First-principles data

formation of the CF3CO⁺/OH⁻ ion pair in electron collisions with free CF3COOH molecules, parent molecule: trifluoroacetic acid; B2GP-PLYP-D3(BJ)//ωB97X-D3(BJ) (remark: not checked against measurements); thermochemical threshold at 0 K: 11.44 eV
Mo((CH3)3CN)2(N(CH3)2)2(NH2) adsorbed on Mo/N-terminated β-Mo2N(001); optB88-vdW//rev-vdW-DF2 (remark: the same calculation in rev-vdW-DF2 missed its lab check); E_f (vs. Mo(s), CH4(g), NH3(g), H2(g)): 4.64 eV